Calculated properties

Within r²SCAN+rVV10//rev-vdW-DF2, the reaction ScCp2Cl* + Al(CH3)2Cl* → ScCp2* + Al(CH3)2Cl2* on Al/Sc-terminated Al3Sc(111) (remark: this method puts whole depositions too far uphill) is found to have a Δ_rE for separately adsorbed species of 0.43 eV.